1. CN/F/P-terminated 3C-SiC(111) (C face, θ = 1/3 each, ε = +2.5%): HSE ionisation potential 9.80 eV, electron affinity 7.74 eV
2. F adsorbed on the Si-terminated 3C-SiC(111) surface strained by +2.5%: r2SCAN ionisation potential 8.33 eV
3. Si(111) terminated with 2/3 ML CH3 and 1/3 ML SiH3 under −2.5% strain: HSE ionisation potential 4.33 eV
4. CN/F/P-terminated 3C-SiC(111) (C face, θ = 1/3 each, ε = −1%): HSE ionisation potential 9.92 eV, electron affinity 7.76 eV
5. 1:1:1 As/CN/P-terminated Ge(111) surface (ε = +0.5%): HSE ionisation potential 7.00 eV, electron affinity 6.39 eV
6. Si-face 3C-SiC(111) terminated with 2/3 F and 1/3 OH: r2SCAN ionisation potential 7.22 eV
7. Si(111) with 1/3 ML each of As, H and Sb under +1.4% strain: r2SCAN ionisation potential 5.06 eV, electron affinity 4.40 eV